DFT results

Mo6BaKS6 (space group P-6) by r2SCAN meta-GGA -> crystal density 5.359 g/cm^3, average nearest-neighbor distance 2.630 Å, lattice parameter a 8.739 Å, lattice parameter c 4.424 Å, average nearest-neighbor distance at the 4-coordinate S site 2.569 Å
Ag3Ni3La2Sr (space group P-62m) by r2SCAN meta-GGA -> crystal density 7.128 g/cm^3, average nearest-neighbor distance 2.720 Å, lattice parameter a 7.644 Å, lattice parameter c 3.983 Å, average nearest-neighbor distance at the 3-coordinate Ni site 2.557 Å
PbCaP2O8 (space group C2/c) by DFT (PBEsol) -> crystal density 4.560 g/cm^3, average nearest-neighbor distance 1.653 Å, lattice parameter a 16.57 Å, cell length b 5.372 Å, lattice parameter c 8.106 Å, β angle of the conventional unit cell 118.0 deg
ordered In0.6Ga0.4P (space group I-4m2) by r2SCAN meta-GGA -> crystal density 4.527 g/cm^3, average nearest-neighbor distance 2.452 Å, lattice parameter a 4.035 Å, lattice parameter c 28.78 Å, average nearest-neighbor distance at the 4-coordinate P site 2.480 Å
VTiCdO4 (space group Cm) by r2SCAN meta-GGA -> crystal density 5.860 g/cm^3, average nearest-neighbor distance 2.012 Å, lattice parameter a 10.62 Å, cell length b 3.041 Å, lattice parameter c 5.678 Å, β angle of the conventional unit cell 121.7 deg
Na2GeSSe2 (space group Cmc21) by r2SCAN meta-GGA -> crystal density 3.122 g/cm^3, average nearest-neighbor distance 2.467 Å, lattice parameter a 13.90 Å, cell length b 7.883 Å, lattice parameter c 5.993 Å, average nearest-neighbor distance at the 4-coordinate Na site 2.917 Å
tetramanganese nitride (Mn4N) (space group Pm-3m), +1.5% (110) biaxial strain by DFT (PBEsol) (remark: doubtful) -> crystal density 7.570 g/cm^3, average nearest-neighbor distance 2.002 Å, shortest center-to-vertex distance in the Mn coordination polyhedron 1.851 Å, distance from Mn to its farthest first-shell neighbor 2.648 Å, εzz (z normal to the (110) plane) -0.861 % [expt.: unstrained Mn4N (Pm-3m): density = 6.789 g/cm³ (X-ray density)]
ZnSnBi2 (space group P4/mmm) by r2SCAN meta-GGA -> crystal density 9.268 g/cm^3, average nearest-neighbor distance 3.214 Å, lattice parameter a 3.963 Å, lattice parameter c 6.869 Å, average nearest-neighbor distance at the 10-coordinate Zn site 3.256 Å
ordered Hf0.5Ti0.5O2 (space group P212121) by DFT (PBEsol) -> crystal density 6.826 g/cm^3, average nearest-neighbor distance 1.952 Å, lattice parameter a 5.329 Å, cell length b 5.599 Å, lattice parameter c 9.471 Å, average nearest-neighbor distance at the 6-coordinate Hf site 2.068 Å [expt.: Hf0.5Ti0.5O2 (Pbcn): density = 7.21 g/cm³]
methane (CH4) (space group I-43m), at 1 gigapascals by HSE06+D3 (remark: doubtful: the pseudopotential, basis or grid may have caused an error) -> crystal density 0.666 g/cm^3
SnIrHf (space group F-43m) by r2SCAN meta-GGA -> crystal density 12.84 g/cm^3, average nearest-neighbor distance 2.739 Å, lattice parameter a 6.326 Å, minimum distance from Ir to any other atom 2.739 Å
CTe2 (space group Pbcn) by r2SCAN+D3(BJ) -> crystal density 4.233 g/cm^3, average nearest-neighbor distance 1.904 Å, lattice parameter a 6.510 Å, cell length b 8.373 Å, lattice parameter c 7.692 Å, Te-site bond distance averaged over the first neighbor shell 1.904 Å
C8H12S4 (space group P-1) by rVV10 -> crystal density 1.496 g/cm^3, average nearest-neighbor distance 1.259 Å, lattice parameter a 6.522 Å, lattice parameter c 6.827 Å, S-site bond distance averaged over the first neighbor shell 1.507 Å
SnMn2V (space group P4/mmm) by DFT (PBEsol) (remark: doubtful) -> crystal density 8.429 g/cm^3, average nearest-neighbor distance 2.638 Å, lattice parameter a 4.002 Å, lattice parameter c 3.439 Å, average nearest-neighbor distance at the 8-coordinate Sn site 2.638 Å
yttrium disilicide (YSi2) (space group C2/m) by r2SCAN meta-GGA -> crystal density 4.055 g/cm^3, average nearest-neighbor distance 2.554 Å, lattice parameter a 10.41 Å, cell length b 3.865 Å, lattice parameter c 6.065 Å, β angle of the conventional unit cell 103.2 deg [expt.: YSi2 (phase not stated): density = 4.39 g/cm³]
Ga2In2Sb3As (space group R3m) by r2SCAN meta-GGA -> crystal density 5.506 g/cm^3, average nearest-neighbor distance 2.665 Å, lattice parameter a 4.413 Å, lattice parameter c 43.42 Å, average nearest-neighbor distance at the 4-coordinate Sb site 2.734 Å